At the DFT-r2SCAN level, the (131) surface of Fe5Co [Cmmm] shows an E_vac − EF of 4.93 eV.
According to DFT-r2SCAN, the (112) face of lanthanum copper oxide La₄Cu₂O [No. 139] has an E_vac − EF of 3.06 eV.
At the r²SCAN+rVV10 level, the (101̄1) face of neodymium aluminum germanide NdAl₂Ge₂ [No. 164] shows an E_vac − EF of 3.49 eV.
According to DFT-r2SCAN, the (105) surface of Tb5AgTl4 [P4/mmm] has an E_vac − EF of 3.65 eV.
At the DFT-r2SCAN level, the (110) face of copper zinc germanide Cu₆Zn₂Ge [No. 63] shows an E_vac − EF of 4.40 eV.
At the DFT-r2SCAN level, the (104) face of intermetallic Fe₃CoAl₄ [No. 123] shows an E_vac − EF of 4.59 eV.
According to DFT-r2SCAN, the (101̄2) face of strontium nickel germanide SrNi₃Ge₂ [No. 194] (no spin) has an E_vac − EF of 3.80 eV.
At the DFT-r2SCAN level, the (114) face of scandium copper silicide Sc₃Cu₄Si₄ [No. 71] shows an E_vac − EF of 4.25 eV.
According to r²SCAN+rVV10, the (112̄0) face of Nb₃SeS₃ [No. 176] has an E_vac − EF of 4.71 eV.
According to DFT-r2SCAN, the (102) face of LaIrPO [No. 129] has an E_vac − EF of 3.59 eV.
According to DFT-r2SCAN, the (010) surface of MnPd4 [Cmmm] has an E_vac − EF of 4.90 eV.
According to DFT-r2SCAN, the (123̄2) face of intermetallic Hf₂NiGa₃ [No. 166] has an E_vac − EF of 4.02 eV.